First-principles data

DFT-r2SCAN gives Zr2NbSn (P4/mmm) a mean Bader charge (Zr) of 0.90 e, a mean Bader charge (Nb) of -0.56 e and a mean Bader charge (Sn) of -1.24 e.

DFT-r2SCAN predicts that tetragonal MgFeRh₄Zn₂ (#123) has a mean Bader charge (Mg) of 1.60 e, a mean Bader charge (Fe) of 0.74 e, a mean Bader charge (Rh) of -0.76 e and a mean Bader charge (Zn) of 0.36 e.

r2SCAN+rVV10 gives galena (PbS) (Fm-3m) a mean Bader charge (Pb) of 1.06 e and a mean Bader charge (S) of -1.06 e.

DFT-r2SCAN gives monoclinic Pt₂Bi (#12) a mean Bader charge (Pt) of -0.37 e and a mean Bader charge (Bi) of 0.74 e.

r2SCAN+rVV10 predicts that C14H11KO4 (C2/c) has a mean Bader charge (K) of 0.90 e, a mean Bader charge (H) of 0.11 e, a mean Bader charge (C) of 0.21 e and a mean Bader charge (O) of -1.28 e.

r2SCAN+rVV10 gives Sr3Sb4S9 (Pna21) a mean Bader charge (Sr) of 1.55 e, a mean Bader charge (Sb) of 1.24 e and a mean Bader charge (S) of -1.07 e.

DFT-r2SCAN predicts that tetragonal Ca₂IrInC (#123) has a mean Bader charge (Ca) of 1.38 e, a mean Bader charge (Ir) of -0.76 e, a mean Bader charge (In) of -0.75 e and a mean Bader charge (C) of -1.24 e.

r2SCAN+rVV10 predicts that tetragonal FeIn₂Te₄ (#82) has a mean Bader charge (Fe) of 0.73 e, a mean Bader charge (In) of 0.80 e and a mean Bader charge (Te) of -0.58 e.

DFT-r2SCAN predicts that rhombohedral Na₃MoO₃F₃ (#146) has a mean Bader charge (Na) of 0.90 e, a mean Bader charge (Mo) of 2.86 e, a mean Bader charge (O) of -1.05 e and a mean Bader charge (F) of -0.81 e.

DFT-r2SCAN predicts that hexagonal YbAgSi (#189) has a mean Bader charge (Yb) of 1.45 e, a mean Bader charge (Ag) of -0.48 e and a mean Bader charge (Si) of -0.96 e.

DFT-r2SCAN predicts that orthorhombic Pd₅Cu₂Al (#55) has a mean Bader charge (Pd) of -0.50 e, a mean Bader charge (Cu) of 0.26 e and a mean Bader charge (Al) of 1.99 e.

DFT-r2SCAN predicts that tetragonal Na₂USiO₆ (#84) has a mean Bader charge (Na) of 0.90 e, a mean Bader charge (U) of 3.07 e, a mean Bader charge (Si) of 3.30 e and a mean Bader charge (O) of -1.36 e.

r2SCAN+rVV10 predicts that triclinic C₂₈H₂₂Cl₂CuN₆O₂S₂ (#2) has a mean Bader charge (Cu) of 1.05 e, a mean Bader charge (C) of 0.27 e, a mean Bader charge (O) of -1.14 e, a mean Bader charge (N) of -1.31 e, a mean Bader charge (H) of 0.07 e and a mean Bader charge (S) of 0.62 e.

DFT-r2SCAN gives tetragonal Ba₃Sc₂O₅S (#123) a mean Bader charge (Ba) of 1.51 e, a mean Bader charge (Sc) of 2.03 e, a mean Bader charge (O) of -1.42 e and a mean Bader charge (S) of -1.47 e.

DFT-r2SCAN gives MoPd12Ga3 (P4/mmm) a mean Bader charge (Mo) of 1.09 e, a mean Bader charge (Pd) of -0.26 e and a mean Bader charge (Ga) of 0.67 e.

DFT-r2SCAN predicts that orthorhombic Sr₃Ir₈B₆ (#69) has a mean Bader charge (Sr) of 1.39 e, a mean Bader charge (Ir) of -0.55 e and a mean Bader charge (B) of 0.04 e.